Simulation summary

r2SCAN+rVV10 gives the reaction Si-CH3 + CH3OH → Si-OCH3 + CH4 of one molecule with one Si-CH3 bond in amorphous SiC:H dielectric whose H atomic fraction is 42% (represented by Si$_{40}$C$_{44}$H$_{60}$) (at one 1.89 Å bond picked for a low product, with the attacked Si bonded to 4 C, and the leaving C to 3 H and 1 Si at angles of 104°, 109° and 122° to the bond) (remark: this method missed its lab check on reaction energies; the glass is a bond-switching model) a reaction Gibbs energy including by-product desorption to the gas phase at 25 °C and 1 bar of each gas of -1.40 eV, a reaction Gibbs energy including by-product desorption to the gas phase at 400 °C and 1 bar of each gas of -1.28 eV and a reaction Gibbs energy including by-product desorption to the gas phase at 900 °C and 1 bar of each gas of -1.13 eV.

HSE gives an In–Ni defect pair (In$_{\mathrm{Si}}$–Ni$_{\mathrm{i}}$) in elemental silicon (charge 0, spin 1/2, about Cs symmetry, nucleus: Si with 4 Si at 2.33 to 2.45 Å and 1 Ni at 2.37 Å, 2.37 Å from the atom with the most spin, mean of 2 alike) a spin density integrated over the atom's Voronoi cell of -0.003 electrons, a spin-up minus spin-down s occupation in the atom's PAW sphere of -0.002 electrons, a p-projected spin magnetization within the atom's PAW sphere of -0.005 electrons and a d-orbital spin population in the atom's PAW sphere of 0.003 electrons.

PBEsol on HSE06 geometries predicts that a B-on-N antisite defect in zinc blende boron nitride (charge -1, spin 1/2, about C3v symmetry, nucleus: N with 4 B at 1.54 to 1.59 Å, 2.51 Å from the atom with the most spin, mean of 3 alike) has an a$_{iso}$(¹⁴N) of 8.44 MHz, an axial part b of the ¹⁴N hyperfine interaction (A∥ = a$_{iso}$ + 2b) of 2.29 MHz, a C$_{Q}$(¹⁴N) of -0.14 MHz and a spin density integrated over the atom's Voronoi cell of 0.039 electrons.

HSE predicts that vanadium (V, which isn't a vacancy) on Sr's site in cubic SrTiO3 (space group Pm-3m) has a nearest-neighbour V–O distance, charge state +3 of 1.73 Å, a V off-site displacement, q = +3 of 1.00 Å, a nearest-neighbour V–O distance, charge state +2 of 1.73 Å, a V off-site displacement, q = +2 of 1.11 Å, a nearest-neighbour V–O distance, charge state +1 of 1.95 Å and a V off-site displacement, q = +1 of 0.94 Å.

ωB97M-V//ωB97X-D3(BJ) predicts that the reactant complex of the gas-phase protolysis MoI4 + HN(CH3)2 → Mo(N(CH3)2)I3 + HI (triplet) (remark: not checked against measurements) has an enthalpy at 298 K with respect to the infinitely separated reactants of -101.8 kJ/mol.

HSE06 on r2SCAN geometries predicts that an In atom (neighbours O at 2.04, 2.06, 2.13, 2.19 and 2.20 Å; nearest metal Ga at 2.85 Å; 7.24 Å from the defect) at an O vacancy holding one H (charge 0; as H on metal; the missing O was bonded to 1 In, 1 Ga and 2 Zn; nearest metals Zn at 2.0 Å, Zn at 2.0 Å, Ga at 2.5 Å, In at 2.6 Å and Ga at 3.3 Å) in amorphous InGaZnO$_{4}$ (a-InGaZnO$_{4}$) (remark: a learned potential made the glass; this form is never the stable one in HSE06) has a s-like net spin within the atom's PAW radius of 0.002 electrons, a p-projected spin density integrated over the atomic PAW sphere of 0.000 electrons and a d-orbital spin population in the atom's PAW sphere of 0.001 electrons.

HSE gives an Al–N defect pair (Al$_{\mathrm{Si}}$–N$_{\mathrm{O}}$) in hafnium orthosilicate (space group I4$_{1}$/amd) (charge +1, spin 1/2, about C1 symmetry, nucleus: O with 1 Si at 1.60 Å and 2 Hf at 2.13 to 2.33 Å, 2.49 Å from the atom with the most spin) (remark: this charge is never the stable one) a principal component of A(¹⁷O) with the smallest absolute value of -0.05 MHz, a ¹⁷O HFC principal value A$_{ii}$ (second largest in magnitude) of -0.34 MHz, a ¹⁷O HFC principal value A$_{ii}$ (greatest in magnitude) of -26.5 MHz and a core contribution to the ¹⁷O Fermi contact term of 7.14 MHz.

ωB97X-D3(BJ) gives the NbF$_{5}$ + PH$_{3}$ → Nb(PH$_{2}$)F$_{4}$ + HF protolysis transition state in the gas phase (singlet path) a breaking Nb–F bond length of 2.18 Å, a MBO of the breaking Nb–F bond of 0.41, a breaking H–P bond length of 1.69 Å, a MBO of the breaking H–P bond of 0.50, a length of the developing niobium–phosphorus bond of 2.60 Å and a Mayer bond order between the bond-forming Nb and P atoms of 0.82.